DFT results

GW (G0W0 from PBE) predicts that trigonal ordered Hg$_{0.5}$Zn$_{0.5}$S (space group P3m1, #156) has a calculated band gap of 0.9 eV.
GGA-PBEsol predicts that tetragonal Ba$_{2}$PbSn$_{3}$O$_{9}$ (space group P4/mmm, #123) (uniaxially strained by +3% along [100]) has a calculated band gap of 0.6 eV.